rev-vdW-DF2 predicts that Zr2PtS2Se4 (P3m1) (remark: doubtful: the gap is so narrow that the bands may be crossed or inverted) has a calculated band gap Eg of 0.0 eV.
mBEEF gives In3NSb2 (Cm) a calculated band gap Eg of 0.0 eV.
r2SCAN meta-GGA predicts that NiGe (P213) (+2% uniaxial strain along [111]) has a calculated band gap Eg of 0.0 eV.
HSE06+D3 predicts that C16H24Cl2N2O4 (P-1) (+2% biaxial strain in the (001) plane, other dimensions held) has a calculated band gap Eg of 2.6 eV.
AM05 gives K3RbPbP2 (R3m) a calculated band gap Eg of 0.0 eV.
HSE06 hybrid DFT gives In4Pd6SnPb (C2/m) a calculated band gap Eg of 0.0 eV.
mBEEF gives HfZr2Pd4As4 (Pm) a calculated band gap Eg of 0.0 eV.
HSE06 hybrid DFT gives B11 TiAg (ε_[110] = +1.6%, uniaxial) a calculated band gap Eg of 0.0 eV.
GW (G0W0@HSE06) gives C2H6N10O2 (P-1) (pressure: 3 GPa) a calculated band gap Eg of 5.9 eV.
GGA-PBEsol predicts that Mg3LuTe4 (Cmmm) has a calculated band gap Eg of 0.0 eV.
HSEsol predicts that Zr5Al4 (P63/mcm) has a calculated band gap Eg of 0.0 eV.
HSE06 hybrid DFT predicts that Ca2SnPbAsP (P4mm) (+3% biaxial strain in the (001) plane, other dimensions held) has a calculated band gap Eg of 0.0 eV.